Computed values

LiSr<sub>2</sub>B<sub>5</sub>O<sub>10</sub> (space group P2<sub>1</sub>/m, No. 11) by r2SCAN => atomic volume 10.7 Å³ per atom
La<sub>13</sub>Mg<sub>2</sub> (space group P-1, No. 2) by r2SCAN => plasma energy 2.02 eV, root-mean-square Fermi velocity 2.14 ×10⁵ m/s, ρλ 27.9 ×10⁻¹⁶ Ω m², smallest intraband plasma frequency 1.89 eV, plasma frequency along the direction where it is highest 2.12 eV, ρ<sub>0λ</sub> along the best axis 25.6 ×10⁻¹⁶ Ω m²
Tl<sub>2</sub>ScP<sub>2</sub>S<sub>7</sub> (space group C2, No. 5) by r2SCAN+rVV10 => minimum phosphorus–sulfur bond distance d<sub>min</sub> 1.99 Å, minimum scandium–sulfur bond distance d<sub>min</sub> 2.62 Å, minimum thallium–sulfur bond distance d<sub>min</sub> 3.03 Å
SrCuCrS<sub>3</sub> (space group P2<sub>1</sub>/m, No. 11) by r2SCAN => bulk-to-shear modulus ratio 1.76, speed of longitudinal sound waves 5.21 km/s, transverse elastic wave velocity v<sub>t</sub> 2.97 km/s, Debye-averaged speed of sound 3.30 km/s, Debye temperature (Θ<sub>D</sub>) 367 K, minimum lattice contribution to the thermal conductivity 0.87 W m⁻¹ K⁻¹
K<sub>4</sub>H<sub>3</sub>Cl (space group Cmmm, No. 65) by r2SCAN+rVV10 => m<sub>e</sub>* along a 0.49 m_e, c-axis electron effective mass 0.97 m_e, electron effective mass along b 1.5 m_e
Ti5Rh3 (space group P4/mmm) by r2SCAN => absorptive part of the interband relative permittivity at 0.5 eV 65, absorptive part of the interband relative permittivity at 0.75 eV 49, absorptive part of the interband relative permittivity at 1 eV 47, absorptive part of the interband relative permittivity at 1.25 eV 37, absorptive part of the interband relative permittivity at 1.5 eV 27, absorptive part of the interband relative permittivity at 2 eV 29
C10H10CuN6O6 (space group P-1) by r2SCAN+rVV10 => depth of the opposite-spin VBM below the overall VBM 0.22 eV, conduction band edge splitting ΔE<sub>c</sub> between spin channels 0.40 eV
Rb<sub>5</sub>H<sub>4</sub>Cl (space group Immm, No. 71) by r2SCAN+rVV10 => electron effective mass along b 0.61 m_e, m<sub>e</sub>* along a 0.65 m_e, c-axis electron effective mass 0.70 m_e
CsAlGeO4 (space group Imm2) by HSE06 => calculated minimum direct band gap 5.67 eV, calculated band gap with SOC 5.65 eV
K<sub>2</sub>Sn(SO<sub>4</sub>)<sub>2</sub> (space group R-3m, No. 166) by r2SCAN => effective mass of conduction electrons within the a–b plane 1.0 m_e, c-axis electron effective mass 1.7 m_e
Zr<sub>3</sub>Pd<sub>2</sub>ZnAl<sub>3</sub> (space group P-62m, No. 189) by r2SCAN => real part of the dielectric function at 633 nm -2.5, imaginary part of the dielectric constant at a wavelength of 633 nm 22
trigonal NaSc2I6 (space group P-31c) by r2SCAN+rVV10 => avg. Bader charge (Na) 0.86 e, avg. Bader charge (Sc) 1.64 e, avg. Bader charge (I) -0.69 e
NbNi<sub>12</sub>Ge<sub>3</sub> (space group P4/mmm, No. 123) by r2SCAN => mean Nb Bader volume 11.9 Å³, mean Ni Bader volume 10.9 Å³, mean Ge Bader volume 12.6 Å³
Ga3Te3I (space group Pnma) by r2SCAN+rVV10 => elastic stiffness C11 29.0 GPa, elastic stiffness C12 10.3 GPa, elastic stiffness C13 11.7 GPa, elastic stiffness C22 69.4 GPa, elastic stiffness C23 7.4 GPa, elastic stiffness C33 22.7 GPa
RhP<sub>3</sub>O<sub>9</sub> (space group P-1, No. 2) by r2SCAN => electron DOS effective mass 6.9 m_e, N<sub>c</sub> at 300 K 4.6e+20 per cm³, energy separation to the next conduction band 0.01 eV, effective mass of holes 4.9 m_e, hole density-of-states effective mass 13 m_e, N<sub>v</sub> at 300 K 1.1e+21 per cm³
Co<sub>2</sub>Zn (space group C2/m, No. 12) by r2SCAN => density of states at the Fermi level 0.37 per eV per atom